Computed values

H3S2 in P1 by r2SCAN+rVV10 => energy of formation -0.13 eV/atom
BaPd3Zn9 intermetallic in C2/m by r²SCAN => energy of formation -0.32 eV/atom
iron molybdenum selenide (FeMo6Se8) in P1 by r²SCAN => energy of formation -0.58 eV/atom
La2FeCoSi2 in P-4m2 by r²SCAN => energy of formation -0.55 eV/atom
Na2CeAg2S4 in C2/m by r²SCAN => energy of formation -1.21 eV/atom
Sc4CoZn in F-43m by r²SCAN => energy of formation -0.22 eV/atom
zirconium palladium germanide (Zr2Pd9Ge) in P4/mmm by r²SCAN => energy of formation -0.68 eV/atom
C15 Fe2Pr by r²SCAN => energy of formation 0.22 eV/atom